crystal, symmetry, theory, remark, top zone-centre optical mode [cm-1]
TiMoN, Imma, SevenNet-l3i5 (machine-learned potential), doubtful: it relaxed to a cell whose proportions differ from the given one's by over 8%; without LO-TO splitting, 605